Q: What does DFT (r2SCAN) give for LaBiO<sub>3</sub> (space group R-3, #148)?
A: The number of electrons in occupied 5d states per La atom is 1.2, the centre of gravity of the occupied La 5d states with respect to the top of the valence band is -2.52 eV, the number of electrons in occupied 4f states per La atom is 0.2, the centre of gravity of the occupied La 4f states with respect to the top of the valence band is -1.62 eV, the number of electrons in occupied 6s states per Bi atom is 1.7 and the centre of gravity of the occupied Bi 6s states with respect to the top of the valence band is -8.13 eV.

Q: What does DFT (r2SCAN) give for YTi<sub>2</sub>Rh<sub>4</sub>Al (space group R-3m, #166)?
A: The ε′(633 nm) is 1.3 and the optical dielectric constant (imaginary part, 633 nm) is 19.

Q: What does DFT (r2SCAN) give for CuInHfS4 (space group Imma)?
A: The elastic modulus c<sub>44</sub> is 42.7 GPa, the elastic modulus c<sub>55</sub> is 40.8 GPa and the elastic modulus c<sub>66</sub> is 22.8 GPa.

Q: What does DFT (r2SCAN) give for C14H16N2OS (space group P21)?
A: The band gap E<sub>g</sub> neglecting spin-orbit coupling (r2SCAN) is 2.89 eV.

Q: What does r2SCAN+rVV10 give for EuK2P2S7 (space group C2, No. 5)?
A: The resistivity × MFP, worst axis is 898 ×10⁻¹⁶ Ω m² and the degree of spin polarization of the current is 56 %.

Q: What does DFT (r2SCAN) give for Au<sub>8</sub>In<sub>2</sub>Sb (space group C2/m, #12)?
A: The number of electrons in occupied 5s states per Sb atom is 1.8, the Sb 5s-band center vs. E<sub>F</sub> (occupied states) is -9.46 eV, the number of electrons in occupied 5p states per Sb atom is 3.5 and the Sb 5p-band center vs. E<sub>F</sub> (occupied states) is -3.71 eV.

Q: What does DFT (r2SCAN) give for Ti<sub>2</sub>TaNbC<sub>4</sub> (space group P2/m, #10)?
A: The ε″ (interband, 0.5 eV) is 16, the ε″ (interband, 0.75 eV) is 8.6, the ε″ (interband, 1 eV) is 7.0, the ε″ (interband, 1.25 eV) is 7.0, the ε″ (interband, 1.5 eV) is 7.6 and the ε″ (interband, 2 eV) is 7.3.

Task: estimate the DFT (r2SCAN) result for Sc<sub>2</sub>HfFe (space group Cmcm, #63).
Answer: V/N 20 Å^3/atom

Q: What does DFT (r2SCAN) give for Ti<sub>2</sub>TaIr<sub>3</sub> (space group Pmma, #51)?
A: The average interband ε₂ between 800 and 2500 nm is 36.

Task: estimate the r2SCAN+U result for CsCoCl<sub>3</sub>·2H<sub>2</sub>O (space group Pcca, #54).
Answer: formation energy from the elements -1.3 eV per atom

Task: estimate the DFT (r2SCAN) result for MnCr<sub>2</sub>Se<sub>3</sub>S (space group Cm, #8).
Answer: incompressibility 64 GPa

Task: estimate the DFT (r2SCAN) result for Ti<sub>5</sub>Ru<sub>4</sub>Au (space group P4/mmm, #123).
Answer: V/N 15 Å^3/atom

Q: What does DFT (r2SCAN) give for LaPd<sub>5</sub>Ge<sub>2</sub> (space group Immm, #71)?
A: The ε″ (interband, 0.5 eV) is 67, the ε″ (interband, 0.75 eV) is 48, the ε″ (interband, 1 eV) is 37, the ε″ (interband, 1.25 eV) is 31, the ε″ (interband, 1.5 eV) is 24 and the ε″ (interband, 2 eV) is 19.

Q: What does hybrid DFT (HSE06) give for Cs<sub>2</sub>HgCdF<sub>6</sub> (space group Fm-3m, #225)?
A: The calculated E<sub>g</sub> (direct) is 3.71 eV, the calculated E<sub>g</sub>^SOC is 3.64 eV and the calculated minimum vertical band gap in the presence of SOC is 3.64 eV.

Q: What does DFT (r2SCAN) give for Ca<sub>2</sub>Pt<sub>3</sub>CuSb<sub>4</sub> (space group P-4m2, #115)?
A: The V/N is 22 Å^3/atom.

Q: What does DFT (r2SCAN) give for DyCu2InO4 (space group P-3m1)?
A: The m<sub>e</sub>* in the ab plane is 0.42 m0 and the electron effective mass along the c axis is 1.3 m0.